Simulation summary

r2SCAN+rVV10//rev-vdW-DF2 run on the reaction Ru(C6H6)(chd)* → Ru(C6H6)* + chd* on Ru(10-15) precovered with 5.9 CO per nm², 1.69 nm² cell, chd: 1,3-cyclohexadiene (remark: the same calculation in rev-vdW-DF2 missed its lab check on clean surfaces' barriers; an adsorbate's ring lies on the surface, and has nearly left its metal; the barrier may be too high, as the path starts above the reactants' lowest state; DFT didn't follow the whole path) finished: activation energy from the adsorbed reactant = 1.65 eV